DFT results

formula	symmetry	case	experiment	method	result
LaBi3Ge3Se9S3	Cc	temperature: 300	-	Boltzmann equation in PET-MAD, on a structure that the potential relaxed and DFT didn't	share of the lattice thermal conductivity that is tunnelling between modes at 300 K by the Boltzmann equation in a learned potential 40.70 %; share of the heat-carrying phonons' scattering that is by four-phonon collisions at 300 K by the Boltzmann equation in a learned potential 8.5 %; free path beyond which half of the heat is carried at 300 K by the Boltzmann equation in a learned potential 23.7 nm; lattice thermal conductivity along a at 300 K by the Boltzmann equation in a learned potential 0.31 W/(m K); lattice thermal conductivity along b at 300 K by the Boltzmann equation in a learned potential 0.36 W/(m K); lattice thermal conductivity along c at 300 K by the Boltzmann equation in a learned potential 0.37 W/(m K)
PHF₄	Cmcm, No. 63	-	-	r2SCAN+rVV10	formation energy -2.28 eV per atom
Zr₃TiO₈	I-42m, No. 121	(110) facet	-	r2SCAN+rVV10	surface energy 1.82 J/m²
Cd₂Ni₃O₈	C2/m, No. 12	-	-	r2SCAN+rVV10	volume 10.6 Å³ per atom
Cu₃Mg₂SbO₆	R-3c, No. 167	-	-	r²SCAN	magnetic moment 0.00 μB per atom
Mg₁₂GaP₃N₄	P4/mmm, No. 123	-	-	r²SCAN	least plasma energy over polarisations 1.42 eV; ratio of the second-greatest to the greatest of the three principal plasma energies 1; share of sunlight that a flat surface absorbs 71 %; transmittance of daylight through a film 200 nm thick 4 %; plasmonic quality −ε1/ε2 at 555 nm 0.00; reflectance at 555 nm 27 %
CaMg2N2	P-3m1	-	-	r²SCAN	density 2.97 g/cm³; energy above competing phases -47 meV/atom; cohesive energy 4.01 eV/atom
AlN	-	temperature: 300, grain: 20	thermal conductivity 2.85 W/(cm K) (wurtzite, 300 K, highest measured value)	Boltzmann equation in r2SCAN	mean lattice thermal conductivity at 300 K by the Boltzmann equation in r2SCAN 336.83 W/(m K); lattice thermal conductivity in its worst direction at 300 K by the Boltzmann equation in r2SCAN 311.67 W/(m K); ratio of the best direction's lattice thermal conductivity to the worst's at 300 K by the Boltzmann equation in r2SCAN 1.12; mean width of the phonons, as a share of their frequency, at 300 K by the Boltzmann equation in r2SCAN 0.20 %; share of the lattice thermal conductivity that is tunnelling between modes at 300 K by the Boltzmann equation in r2SCAN 0.00 %; mean lattice thermal conductivity in r2SCAN at 300 K in grains of 20 nm 36.4 W/(m K)